Simulation summary

## HfTi5AlC3 in R3m, neutral Ti interstitial, 40-atom cell, from the pure elements
SevenNet-0 (machine-learned potential) results
formation energy: 2.3 eV

## tetragonal LaN₂ in No. 139, neutral missing lanthanum atom (v_{La}), supercell of 24 atoms, under lanthanum-rich conditions
HSE06 hybrid DFT results
remark: doubtful: it includes the strain energy of another functional's geometry
formation energy: 4.6 eV

## LaY3Te4 in Cmmm, neutral Y vacancy (site 1 of 2), 48-atom cell, from the pure elements
HSE06 hybrid DFT results
remark: doubtful: it includes the strain energy of another functional's geometry
formation energy: 0.5 eV

## Ti3Rh2In3 in P-62m, neutral Ti-on-In antisite, 24-atom cell, from the pure elements
HSE06 hybrid DFT results
remark: doubtful: it includes the strain energy of another functional's geometry
formation energy: 1.0 eV

## ScAg8Zn4 in C2/m, neutral Ag vacancy (12-fold site), 26-atom cell, from the pure elements
BLYP results
remark: doubtful: it includes the strain energy of another functional's geometry
formation energy: -0.4 eV

## orthorhombic EuSeO₃Cl in No. 62, neutral selenium-on-chlorine antisite (Se_{Cl}), 24-atom supercell, referenced to the pure elements
HSE06 hybrid DFT results
remark: doubtful: it includes the strain energy of another functional's geometry
formation energy: 3.0 eV

## monoclinic ordered Hf₂.₅Zr₀.₅N₂O₃ in No. 8, neutral missing nitrogen atom (v_{N}) (site 1 of 4), 32-atom supercell, referenced to the pure elements
r2SCAN meta-GGA results
remark: doubtful
formation energy: 5.0 eV

## trigonal Cd₂Hg₃ZnSe₆ in No. 156, neutral selenium-on-mercury antisite (Se_{Hg}) (site 3 of 3), 36-atom supercell, referenced to the pure elements
AM05 results
remark: doubtful: it includes the strain energy of another functional's geometry
formation energy: 1.7 eV

## monoclinic ordered Sn₀.₁Ge₀.₃Si₀.₆ in No. 8, neutral missing silicon atom (v_{Si}) (site 4 of 6), 30-atom supercell, referenced to the pure elements
r2SCAN meta-GGA results
remark: doubtful
formation energy: 3.0 eV

## tetragonal CrIrPt₂ in No. 123, neutral missing iridium atom (v_{Ir}), 32-atom supercell, referenced to the pure elements
r2SCAN meta-GGA results
remark: doubtful: it includes the strain energy of another functional's geometry
formation energy: 0.8 eV

## rhombohedral Na₂PbMnBr₆ in No. 146, neutral missing bromine atom (v_{Br}) (site 1 of 2), 30-atom supercell, referenced to the pure elements
DFT (PBEsol) results
formation energy: 3.2 eV

## orthorhombic Al₃PAsSb in No. 21, neutral phosphorus-on-arsenic antisite (P_{As}), 72-atom supercell, referenced to the pure elements
DFT-LDA results
remark: doubtful: it includes the strain energy of another functional's geometry
formation energy: -0.1 eV